Calculated properties

Cs2U3PuO12 in R-3m, no. 166
functional: HSE06 hybrid DFT
computed energy band gap: 3.21 eV

Cs2PdI2Br4 in I4/mmm, no. 139
functional: HSE06 hybrid DFT
computed energy band gap: 1.21 eV

Hf3CuAu2Zn3 in P-62m, no. 189
functional: r2SCAN meta-GGA
ωp: 3.03 eV
√⟨v_F²⟩: 5.05 ×10⁵ m/s
interconnect figure of merit ρλ: 27.6 ×10⁻¹⁶ Ω m²
ωp,min: 0.86 eV
Drude plasma energy (maximum over directions): 5.10 eV
ρ × λ (best axis): 9.79 ×10⁻¹⁶ Ω m²

Pd3Cd2In in Cmmm, no. 65
functional: r2SCAN meta-GGA
Pd–In nearest-neighbor distance: 2.76 Å
Pd–Cd nearest-neighbor distance: 2.81 Å

ordered Zr2In0.5Ga0.5 in P4/mcc, no. 124
functional: r2SCAN meta-GGA
reflectivity at 450 nm: 49 %
reflectivity at 550 nm: 49 %
reflectivity at 633 nm: 50 %
reflectivity at 650 nm: 50 %

PbFeO(BO3) in Pnma, no. 62
functional: r2SCAN+U
stiffness coefficient c11: 64.4 GPa
stiffness coefficient c12: 41.9 GPa
stiffness coefficient c13: 68.8 GPa
stiffness coefficient c22: 201 GPa
stiffness coefficient c23: 78.8 GPa
stiffness coefficient c33: 115 GPa

Rb2CaMnBr6 in R-3, no. 148
functional: r2SCAN+U+rVV10 shifted to the HSE06 gap
energy at which direct absorption first reaches 1 per micrometre: 5.28 eV
computed blueshift of the absorption onset from the bandgap: 0.06 eV
energy at which direct absorption first reaches 10 per micrometre: 5.74 eV
direct absorption coefficient at 589 nm: 0.00 per μm
ideal solar cell efficiency η (thickness L = 0.5 μm, direct absorption): 0.0 %

Ba2PtGe3 in Fmmm, no. 69
functional: r2SCAN meta-GGA
mean Bader atomic volume of barium: 27.7 Å³
mean Bader atomic volume of platinum: 30.0 Å³
mean Bader atomic volume of germanium: 25.9 Å³